Q: What does DFT (PBEsol) give for Hf2CN (space group P4/mmm) (remark: doubtful: it includes the strain energy of another functional's geometry)?
A: The energy of mixing ΔE$_{mix}$ (reference states: HfN and HfC, both in space group Fm$\bar{3}$m) is -62.97 meV atom⁻¹.